DFT results

With DFT-r2SCAN, we obtain for an O atom (bonded to 2 In and 1 Ga; 2.19 Å from the defect) at an O vacancy (charge 0; the missing O was bonded to 1 In and 2 Ga; nearest metals Ga at 1.7 Å, In at 2.0 Å, Ga at 2.1 Å, Ga at 3.0 Å and Zn at 3.3 Å) in a-InGaZnO4 (cooling rate 270 K/ps) (remark: not checked against measurements; a learned potential made the glass; with the core hole its sign may differ) an initial-state O 1s binding-energy shift (relative to its element's mean in the defect-free film) of -0.18 eV and an initial-state O 1s binding-energy shift (relative to the same atom without the defect) of -0.02 eV.